Computed values

GeO6Si2 [C2, monoclinic], substitutional N impurity at the O site (site 1 of 3), 16.7% N doping
functional: HSE06@PBE
remark: doubtful
theoretical widest gap near the Fermi level: 2.655 eV

AuCuSb2 [P-3m1, trigonal], (10-10) surface, 3.7 Å thin film
functional: GGA-PBEsol
surface energy: 0.41 J/m2

C14 HfAl2 [P63/mmc], (10-10) surface, 13.5 Å film
functional: LDA
work function: 4.09 eV

tantalum disilicide [I4/mmm, tetragonal], (001) surface, 16.3 Å thin film
functional: GGA-PBEsol
mean distance to the nearest neighbour: 2.602 Å
distance between the film's outermost nuclei: 14.48 Å
shortest distance between two atoms: 2.531 Å

Al2SbAs [P-4m2], P substituting for As, 1 in 8
functional: HSE06@PBE
theoretical widest gap near the Fermi level: 1.310 eV
theoretical gap between filled and empty levels: 1.310 eV

AgLiMg2 [Fm-3m, cubic]
functional: PBE+D3(BJ)
density of states within about 0.4 eV of the Fermi level: 0.327 states/eV per atom

CuGaS2 [Pmn21], (100) surface, 3.8 Å film
functional: GGA-PBE
theoretical band gap: 1.11 eV
measured: bulk CuGaS2 (chalcopyrite, I-42d): band gap = 2.44 eV

Mo2S3Te [Cm, monoclinic], two-dimensional crystal, 2 ML
functional: PBE+D3(BJ)
electron affinity: 4.03 eV